First-principles data

We ran DD-PBE0 on an interstitial O2 molecule in amorphous In-Ga-Zn oxide (In:Ga:Zn = 1:3:2) (remark: a learned potential made the glass; not checked against measurements; it may sooner change its charge at most sites; a lower hop is often missed; one hop doesn't show how mobile it is; the sites that gave a value needn't be typical) and found that its standard deviation of the lowest single-hop O2 migration barrier over void-adjacent sites in charge state 0 is 1.26 eV.

When an interstitial N2 molecule in a-InGaZnO of composition In:Ga:Zn = 2:2:1 is calculated with r2SCAN (remark: a learned potential made the glass; not checked against measurements; a lower hop is often missed; one hop doesn't show how mobile it is; the sites that gave a value needn't be typical), the standard deviation of the lowest single-hop N2 migration barrier over void-adjacent sites in charge state 0 is 0.49 eV.